At the HISS level, V_Ga near the interface of Al2O3 on Ga-terminated GaAs(001) (depth 6.1 Å into GaAs from interface 1 (top cation-terminated GaAs(001)/Al2O3 interface), bonded to 4 As) (remark: one site in one model; a metastable level in HSE06; the defect moves or rebonds away from this site; not converged with the cell's size; the same calculation in HSE06 missed its lab check) shows a Fermi level position above the GaAs VBM where the stable charge state changes between +1 and 0 of 1.17 eV.
At the HSE level, an As vacancy near the interface of HfO2 on Ga-terminated GaAs(001) (7.6 Å into the GaAs from interface 1, the upper cation-terminated (001) face of GaAs against HfO2, at a site bonded to 4 Ga) (remark: one site in one model; this method missed its lab check) shows a Fermi level position above the GaAs VBM where the stable charge state changes between +1 and -1 of 0.60 eV, a (+1/-1) charge transition level below the CBM of GaAs of 0.65 eV, an Et − Ev (+1/-1), a-HfO2 of 2.75 eV and a separation between the amorphous HfO2 conduction-band edge and the +1/-1 trap level, EC − Et of 2.80 eV.